Crystal & Case & Theory & Remark & Result \\
\hline
hexagonal MoSi$_2$ & F interstitial defect (F$_{i}$) & r2SCAN with HSE06 band edges & a lower state may be missing; a further charge may be stable; this method missed its lab check & highest stable charge 1 e; lowest stable charge -1 e \\
alpha-quartz GeO$_2$ & vacancy-vacancy pair (Vac$_{O}$–Vac$_{O}$), charge -1, spin 1/2, about C2 symmetry, nucleus: O with 2 Ge at 1.73 to 1.75 Å, 3.57 Å from the atom with the most spin, mean of 2 alike & HSE06 hybrid DFT & - & net p spin on the atom (in its PAW sphere) 0.001 electrons \\